DFT results

At the DFT-r2SCAN level, Pt4La4Sr (110) (I4/m) shows a work function of 2.65 eV. At the r2SCAN+rVV10 level, NbSi (210) (Pnma) shows a work function of 4.51 eV. According to DFT-r2SCAN, the (11-22) surface of Zr3Nb2Ga3 (P63/mcm) has a work function of 3.80 eV. According to DFT-r2SCAN, Zr6MgN (-112) (P-1) has a work function of 3.51 eV. According to DFT-r2SCAN, C14 Fe2W (10-11) has a work function of 4.33 eV. According to DFT-r2SCAN, the (10-11) surface of MgNi2Sb (P63/mmc) (no spin) has a work function of 3.98 eV. At the DFT-r2SCAN level, the (10-10) surface of Sc2MgO (P63/mmc) shows a work function of 3.41 eV. According to DFT-PBEsol, cubic Laves phase Ni2Hf (311) (spin polarization neglected) has a work function of 4.31 eV. At the DFT-r2SCAN level, Pt3Pa (0001) (P6_3/mmc) shows a work function of 4.41 eV. At the DFT-PBEsol level, Bi2ZnSr (114) (I4/mmm) shows a work function of 3.69 eV. According to DFT-r2SCAN, NiSc2Si3 (112) (Pmmn) (spin polarization neglected) has a work function of 4.22 eV. According to DFT-r2SCAN, Au6Ca2Ge3 (10-10) (P-62m) (another cut of the same face) has a work function of 4.38 eV.